DFT results

| Compound | Symmetry | Case | Theory | Result |
|---|---|---|---|---|
| Ag$_{3}$NiF$_{6}$ | Pmma, No. 51 | - | r2SCAN+U | volume per atom 14.2 Å^3/atom |
| CoNi$_{2}$Pt | I4/mmm, No. 139 | transition: Curie | PBE force theorem, mean field | T$_{C}$ (MFA, magnetic force theorem) 1003 K |
| ZrMnIr$_{2}$ | Fm$\bar{3}$m, No. 225 | - | DFT (PBEsol) | maximum magnetic moment on an individual atom 3.79 Bohr magnetons; volume magnetization μ$_{0M}$ 0.91 T; absolute value of the spin polarization at E$_{F}$ 24 %; energy of the lowest non-ferromagnetic order relative to the ferromagnetic state 23 meV per magnetic atom |
| MgTi$_{2}$O$_{4}$ | I4$_{1}$/a, No. 88 | - | r2SCAN+U+rVV10 | maximum magnetic moment on an individual atom 0.66 Bohr magnetons; volume magnetization μ$_{0M}$ 0.00 T; energy of the lowest non-ferromagnetic order relative to the ferromagnetic state -11 meV per magnetic atom |